Computed values

We ran WC on a (100)-oriented Mg8Bi surface (I4/mmm) (9.7 Å thick layer) and found that its electron work function is 2.99 eV.

When V6MoGe (Pm-3) is calculated with OFR2, the mean density of states in a window of roughly ±0.4 eV centred on EF is 0.922 states/eV per atom.

When Ta4Nb2Al7 (R3m) is calculated with PBEsol, the mean atomic volume is 16.0 Å^3/atom.

We ran PBEsol+DMFT on a (110)-oriented CoPt2 surface (I4/mmm) (9.6 Å thick layer) and found that its largest persistent d-electron local moment in the paramagnet is 1.832 Bohr magnetons and its largest instantaneous d-shell magnetic moment is 2.005 Bohr magnetons.

When a (010)-oriented TiMo3 surface (Cmmm) (6.7 Å thick layer) is calculated with WC, the electron work function is 4.78 eV.

When a tin atom occupying a silicon lattice site in CaPd2GeSi (I4mm) (site fraction 1/5) is calculated with PBEsol, the substitution energy is 0.57 eV.

We ran r²SCAN on a neutral Rh vacancy in Mg2RhSi (P63/mmc) (32-atom cell, from the pure elements) (remark: doubtful) and found that its formation enthalpy is 3.77 eV.

When a neutral native phosphorus interstitial in wurtzite BP (boron-rich, 36 atoms/cell) is calculated with r²SCAN, the formation enthalpy is 9.07 eV.